Compound & Case & Functional & Remark & Result \\
\hline
the reaction Co(Cp)* → Co* + (Cp)* on Si-terminated CoSi2(111) precovered with 16.1 Si per nm² & 1.12 nm² cell & harmonic transition-state theory on rev-vdW-DF2 & this method missed its lab check on clean surfaces' barriers & log10 of the forward rate constant in s⁻¹ (200 °C) -4.6; log10 of the forward rate constant in s⁻¹ (300 °C) -1.6; log10 of the forward rate constant in s⁻¹ (400 °C) 0.6; log10 of the backward rate constant in s⁻¹ (300 °C, per site at unit coverages) 8.9 \\
alpha-Ga$_2$O$_3$ & interstitial Fe atom (Fe$_{i}$) & r2SCAN with HSE06 band edges & a lower state may be missing; a further charge may be stable & highest stable charge 4 e; lowest stable charge 0.00 e \\